{"formula": "TiNiGe half-Heusler", "xc": "HSE06", "formation energy from the elements [eV/atom]": -0.77}
{"formula": "hexagonal LiZnAs", "sg": "P6₃mc", "xc": "GGA-PBEsol", "formation energy from the elements [eV/atom]": -0.49}
{"formula": "triclinic C₁₈H₄F₄N₄S₄", "sg": "P1̄", "xc": "rVV10", "formation energy from the elements [eV/atom]": -0.18}
{"formula": "hexagonal ScAgGa", "sg": "P6̄m2", "xc": "OFR2", "formation energy from the elements [eV/atom]": -0.47}
{"formula": "rhombohedral Pb₂ScBiO₆", "sg": "R3̄", "xc": "LDA", "remark": "doubtful: it includes the strain energy of another functional's geometry", "formation energy from the elements [eV/atom]": -1.91}
{"formula": "monoclinic HfTaSnS₆", "sg": "Cm", "xc": "HSE06", "remark": "doubtful: it includes the strain energy of another functional's geometry", "formation energy from the elements [eV/atom]": -1.05}
{"formula": "TiCu5", "sg": "F-43m", "xc": "HSE06", "formation energy from the elements [eV/atom]": 0.05}
{"formula": "monoclinic GaAlNSb", "sg": "P2/m", "xc": "GGA-PBEsol", "remark": "doubtful: the k-mesh, or the interpolation on it, may be too coarse", "formation energy from the elements [eV/atom]": -0.08}
{"formula": "monoclinic TiZrW₂C₄", "sg": "P2/m", "xc": "GGA-PBEsol", "formation energy from the elements [eV/atom]": -0.49}
{"formula": "triclinic C₁₈H₁₀Cl₂O₂Se₂", "sg": "P1̄", "xc": "rVV10", "formation energy from the elements [eV/atom]": -0.16}
{"formula": "tetragonal Sc₃Zn₂In", "sg": "P4/mmm", "xc": "HSE06", "remark": "doubtful: it includes the strain energy of another functional's geometry", "formation energy from the elements [eV/atom]": -0.44}
{"formula": "trigonal ZrPt₂SSe₅", "sg": "P3m1", "xc": "SevenNet-0 (machine-learned potential)", "remark": "doubtful: it includes the strain energy of another functional's geometry", "formation energy from the elements [eV/atom]": -0.72}
{"formula": "cubic Mn₇Pb", "sg": "Fm3̄m", "xc": "MS2", "remark": "doubtful: it includes the strain energy of another functional's geometry", "formation energy from the elements [eV/atom]": 0.48}
{"formula": "tetragonal PdNiSi", "sg": "P4/nmm", "xc": "LDA", "formation energy from the elements [eV/atom]": -0.74}
{"formula": "monoclinic Cs₂SnF₂Br₄", "sg": "C2/m", "xc": "SevenNet-0+D3(BJ) (machine-learned potential)", "formation energy from the elements [eV/atom]": -1.91}
{"formula": "cubic ordered Sn₀.₅Ge₀.₅Se", "sg": "Fd3̄m", "xc": "OFR2", "formation energy from the elements [eV/atom]": -0.29}
{"formula": "orthorhombic Ti₃TaC₃", "sg": "Cmcm", "xc": "SOGGA", "formation energy from the elements [eV/atom]": -0.80}
{"formula": "tetragonal Au₇Cu", "sg": "I4/mmm", "xc": "PET-OMat-S (machine-learned potential)", "formation energy from the elements [eV/atom]": -0.02}
{"formula": "Si5Ge4Sn", "sg": "Imm2", "xc": "LDA", "remark": "doubtful: it includes the strain energy of another functional's geometry", "formation energy from the elements [eV/atom]": 0.05}
{"formula": "monoclinic Lu₂TaNbN₄O₂", "sg": "Pm", "xc": "LAK", "remark": "doubtful: it includes the strain energy of another functional's geometry", "formation energy from the elements [eV/atom]": -2.08}
{"formula": "Sc3PtZn2", "sg": "P-3m1", "xc": "PET-OMat-S (machine-learned potential)", "formation energy from the elements [eV/atom]": -0.70}
{"formula": "hexagonal Ni₂Ge", "sg": "P6̄2m", "xc": "GGA-PBEsol", "formation energy from the elements [eV/atom]": -0.36, "experiment": "Ni2Ge (Pnma): formation enthalpy = -111 kJ/mol, or -0.383 eV/atom"}
{"formula": "CdZnSSe", "sg": "P63mc", "xc": "HSE06", "formation energy from the elements [eV/atom]": -0.81}
{"formula": "Hg2ZnTe3", "sg": "I4/mmm", "xc": "OFR2", "remark": "doubtful: it includes the strain energy of another functional's geometry", "formation energy from the elements [eV/atom]": -0.09}
{"formula": "orthorhombic Au₄InGaAl₂S₈", "sg": "Amm2", "xc": "PET-OMat-S+D3(BJ) (machine-learned potential)", "formation energy from the elements [eV/atom]": -0.49}
{"formula": "trigonal Cd₂Zn₂Se₃Te", "sg": "P3m1", "xc": "GGA-PBEsol", "formation energy from the elements [eV/atom]": -0.50}
{"formula": "orthorhombic Si₂C₃", "sg": "Imm2", "xc": "r²SCAN", "remark": "doubtful: it includes the strain energy of another functional's geometry", "formation energy from the elements [eV/atom]": 0.48}
{"formula": "orthorhombic WVRe₂Te₈", "sg": "Imm2", "xc": "rev-vdW-DF2", "formation energy from the elements [eV/atom]": 0.02}
{"formula": "tetragonal Sr₂Pd₄ZnSi₃", "sg": "P4̄m2", "xc": "OFR2", "formation energy from the elements [eV/atom]": -0.71}
{"formula": "orthorhombic BaLa₂O₄", "sg": "Cmcm", "xc": "SevenNet-l3i5 (machine-learned potential)", "formation energy from the elements [eV/atom]": -3.16}
{"formula": "tetragonal Pt₂CoNiAl₄", "sg": "P4mm", "xc": "AM05", "remark": "doubtful: it includes the strain energy of another functional's geometry", "formation energy from the elements [eV/atom]": -0.78}
{"formula": "CuHg2InS4", "sg": "Cm", "xc": "vdW-DF3-opt2", "remark": "doubtful: it includes the strain energy of another functional's geometry", "formation energy from the elements [eV/atom]": -0.36}